First-principles data

r2SCAN run on Na2Cu2Zr3S8 in C2/m finished: mean electron effective mass = 0.95 m_e
r2SCAN run on tetragonal SrFeZnGa2 in P4/mmm, no. 123 finished: states at the Fermi level per eV per atom of its element (Sr 4d) = 0.28, states at the Fermi level per eV per atom of its element (Fe 3d) = 0.092, states at the Fermi level per eV per atom of its element (Zn 3d) = 0.004, states at the Fermi level per eV per atom of its element (Ga 4s) = 0.004, states at the Fermi level per eV per atom of its element (Ga 4p) = 0.086